Within PET-OMat-S (machine-learned potential), Hf9Zr3N5F [P1] (far configuration) is found to have an E_int of the pair (< 0 for attraction) of -0.055 eV.

A neutral Co-on-Sn antisite defect (Co_{Sn}) in Fe2CoSn [F-43m] (32-atom supercell, elemental reference states) was studied in r2SCAN, where its defect formation energy equals -0.62 eV.